Computed values

intermetallic Nb15VMn16 [Fm-3m, #225] | DFT-r2SCAN | net magnetization: 0.00 μB/atom
AgCd2AlSe4 [I-42m], As on Se's site | the study of a defect (r2SCAN+rVV10, along one configuration coordinate) | defect electron-phonon coupling strength (Huang-Rhys S): 9.4 | room-temperature linewidth of the acceptor emission band: 0.27 eV
Nb10S18F3 [P3m1, #156] | r2SCAN+rVV10 | rigidity modulus: 19 GPa | Young's modulus (Y): 47 GPa
lanthanum germanide La4Ge3 [I-43d, #220] | r2SCAN+rVV10 | bulk modulus: 54 GPa
platinum germanide Pt3Ge [Imma, #74], (100) facet | DFT-r2SCAN | surface energy per unit area: 1.46 J/m2
La48Ni15C [Cm], no spin | DFT-r2SCAN | density: 6.48 g/cm³ | cohesive energy: 4.31 eV atom⁻¹ | Fermi-level density of states: 1.066 per eV per atom
CaGaAlO4 [Imma], (211) surface | DFT-r2SCAN | surface energy per unit area: 0.96 J/m2
SrNbON [P63mc], (10-11) surface | DFT-r2SCAN (remark: may be polar) | surface energy per unit area: 1.19 J/m2
technetium silicide Tc3Si [Fm-3m, #225] | DFT-r2SCAN | maximum local moment m_max: 1.00 Bohr magnetons | saturation magnetization: 0.00 T | magnitude of the spin polarisation of the Fermi-level density of states: 0.00 % | min(E_non-FM) − E_FM: -23 meV per magnetic atom
Ca2Sc2O5 [Pnma] | r2SCAN+rVV10 | calculated energy band gap: 4.35 eV
magnesium zinc chloride MgZn2Cl6 [P-31m, #162] | DFT-HSE06 | calculated minimum vertical gap between the valence and conduction bands: 6.12 eV
copper titanium oxide Cu3TiO4 [P2/m, #10] | r2SCAN+U+rVV10 | maximum local moment m_max: 0.63 Bohr magnetons | saturation magnetization: 0.00 T | min(E_non-FM) − E_FM: -3 meV per magnetic atom
Nb3InC2 [P63/mmc] | DFT-r2SCAN | volume: 14.2 Å³/atom
titanium niobium carbide Ti2NbC2 [C2/c, #15] | DFT-r2SCAN | density: 5.63 g/cm³ | decomposition energy (negative if stable): 62 meV/atom | cohesive energy: 6.98 eV atom⁻¹ | Fermi-level density of states: 0.45 per eV per atom
Sn [I-43m] | r2SCAN+rVV10 | net magnetization: 0.00 μB/atom
intermetallic MnRuIrSn [F-43m, #216] | DFT-r2SCAN | maximum local moment m_max: 3.92 Bohr magnetons | saturation magnetization: 0.00 T | magnitude of the spin polarisation of the Fermi-level density of states: 0.00 % | min(E_non-FM) − E_FM: -17 meV per magnetic atom
lithium bismuth selenide LiBiSe2 [C2/c, #15] | r2SCAN+rVV10 | volume: 24.1 Å³/atom
silver copper iodide AgCuI2 [I-42d, #122], (110) facet | DFT-r2SCAN | surface energy per unit area: 0.11 J/m2
yttrium rhodium germanide Y5Rh4Ge10 [P4/mbm, #127], (100) facet | DFT-r2SCAN | electron work function: 4.09 eV
Mg4Se3S [I-42m, #121] | DFT-r2SCAN | high-frequency dielectric constant ε_∞ (r2SCAN): 4.13
cesium lithium copper telluride Cs8Li5Cu3Te8 [P222, #16] | HSE06+D3 | volume: 30.8 Å³/atom
D022 TiAl3 [I4/mmm], (112) surface | DFT-r2SCAN | electron work function: 4.21 eV
K7Mo3O13 [P-1] | r2SCAN+U | volume: 18.9 Å³/atom
yttrium gallium oxide Y4Ga2O9 [P21/c, #14] | DFT-r2SCAN | density: 5.05 g/cm³ | decomposition energy (negative if stable): 29 meV/atom | cohesive energy: 6.46 eV atom⁻¹